cubic gallium phosphide, Cu on the Ga site, charge -1, spin 1/2, about C1 symmetry, nucleus: P with 1 Cu at 2.29 Å and 3 Ga at 2.32 to 2.35 Å, 2.29 Å from the atom with the most spin | r2SCAN on HSE06 geometries (remark: the isotropic part lacks core polarization) | A_iso(³¹P): 46.4 MHz | anisotropic part of the ³¹P hyperfine tensor, (A∥ − a_iso)/2: 19.4 MHz